DFT results

DFT-HSE06 predicts that Al on Hf's site next to Sn on Hf's site in monoclinic HfO2 in P21/c (charge 0, spin 1/2, about C1 symmetry, nucleus: Al with 6 O at 1.85 to 2.11 Å, part of the defect, 2.11 Å from the atom with the most spin) (remark: a lower, rearranged state exists; the isotropic part lacks core polarization) has a ²⁷Al principal hyperfine constant A_ii (smallest in magnitude) of -13.1 MHz, a principal ²⁷Al hyperfine coupling of second-largest magnitude of -15.7 MHz and a ²⁷Al principal hyperfine constant A_ii (largest in magnitude) of -15.7 MHz. RPBE//r2SCAN+rVV10 gives the reaction OH(surface) + HCl(g) → Cl(surface) + H2O(g) on Ge(100)-(2×1), with one OH and one H on each dimer, and every OH on the same side of the row, after replacing 0.8 OH per nm² by Cl (1.28 nm² cell) (remark: r2SCAN+rVV10 missed its lab check on metals) a mean ΔE_rxn from zero up to this coverage of -0.57 eV. rev-vdW-DF2 gives SiCl4* → SiCl3* + Cl* on N-precovered, Si-terminated Mo3Si(110) (11.8 N/nm²) (1.35 nm² cell) (remark: this method missed its lab check on clean surfaces' barriers; the layer has a lower arrangement that the search missed; the surface itself rearranges; counts from the reactant's rearranged layer; may include a further rebuilding of the surface; the clean surface's value is doubtful) a ΔΔE_TS (covered − clean, each vs. gas phase) of 0.07 eV. DFT-r2SCAN predicts that Al_Hf point defect close to the interface of amorphous HfO2 on amorphous Al2O3 (2.2 Å into the amorphous HfO2 from interface 2, at a site bonded to 6 O) (remark: one site in one model; a metastable level in HSE06; involves a charge at which the stack's own anions bond to each other; not converged with the cell's size; the same calculation in HSE06 missed its lab check) has a trap energy E_T − E_V for the +1/0 transition, with respect to the a-HfO2 valence band of 0.72 eV. r2SCAN+rVV10 gives hexafluoroacetylacetone (enol form) adsorbed on clean Al(111) (coverage 0.91 per nm², intact) a deformation energy of the surface of 0.27 eV, a ΔE_def of the adsorbate of 3.36 eV, a ΔE_int of the deformed adsorbate and slab of -5.43 eV and a nonlocal dispersion contribution to the adsorption energy of -0.48 eV. DFT-r2SCAN gives ZrN in Fm-3m (in shear on (111) along [-1-12], other stresses relaxed) (remark: not checked against measurements; approximate; only a few wavevectors were tested) an ideal strength (true stress, limited by phonon instability) of 25.7 GPa and an engineering shear strain at the onset of instability of 19.9 %. RPBE at r2SCAN's lattice predicts that the Ga_In–N_O pair in cubic In2O3 (charge +2, C1 symmetry) has a N-O bond distance at the defect site of 1.372 angstrom. RPBE on r2SCAN geometries gives Ti on Al's site in Mo3Al in Pm-3n (remark: not checked against measurements) a heat of solution of titanium (references: bulk Ti and bulk Al) of 0.83 eV.